Task: estimate the r2SCAN result for Ti_Ru substitutional defect in amorphous Ru₅₀Zr₅₀ (average over sites) (remark: not checked against measurements; a learned potential made the glass; sites were chosen for an easy hop of the host's atom).
Answer: vacancy-mediated migration barrier into an adjacent Ru vacancy 1.43 eV

Q: What does RPBE on r2SCAN geometries give for Bi_Ru substitutional defect in amorphous Ru₈₀P₂₀ (average over sites) (remark: not checked against measurements; a learned potential made the glass; some hops end in hardly any well; only 2 sites gave a value; sites were chosen for an easy hop of the host's atom)?
A: The vacancy-mediated migration barrier into an adjacent Ru vacancy is 0.47 eV.